DFT results

formula & space group & system & theory & remark & result \\
\hline
Cu (copper) & Fm-3m & substitutional Zr-F pair (both on Cu sites), 108-site supercell, 2.05 Å apart, on lattice sites 2.53 Å apart, sharing 4 host neighbours & RPBE on rescaled r2SCAN geometries & the same calculation in r2SCAN missed its lab check on indium's pairs in Cu and Ag; the interaction reaches far, so further shells and periodic images may matter & E_bind (> 0 attractive, < 0 repulsive) 0.935 eV \\
Ir(111), with a quarter layer of O in fcc hollows (2×2) & - & C atom (bonded to H and C, and to 2 Ir of the surface) of intact adsorbed C2H2, coverage 0.98 per nm² & RPBE ΔSCF on r2SCAN+rVV10 geometries & not checked against measurements; a bond of the surface opens & C 1s CLS (ref. C bonded to H and C in gaseous C₂H₂, work function of the adsorbate-free surface added) -2.36 eV \\
interstitial hydrogen near the interfaces of a HfO₂/SiO₂ bilayer dielectric on Si(110) & - & 0.1 Å into the Si from interface 1, the upper (110) face of Si against SiO2, bonded to 1 O at charge +1, bonded to 1 Si at charge -1 & HSE06 & one site in one model; one charge is only metastable; its rebonding leaves an atom further out short of a bond; its depth differs with its charge; this method missed its lab check; includes rebonding & vertical (Franck–Condon) transition level from charge state 0 to +1, above E_V of Si 0.08 eV; relaxation energy after the vertical transition from charge 0 to +1 1.06 eV; mass-weighted structural difference between the equilibrium geometries in charge states +1 and 0 5.4 amu^½ Å \\
amorphous Ga-Zn oxide (Ga:Zn = 1:5) & - & O atom (bonded to 2 Ga and 1 Zn; 3.01 Å from the defect) at interstitial H (charge -1; as H on metal; nearest metals Zn at 1.6 Å, Ga at 1.7 Å, Ga at 3.1 Å, Zn at 3.2 Å and Zn at 3.4 Å) & r2SCAN & such values missed their lab check; a learned potential made the glass; usually not the lowest form at this charge & ¹⁷O QCC (C_Q) 5.76 MHz; asymmetry parameter η of the electric field gradient tensor 0.56 \\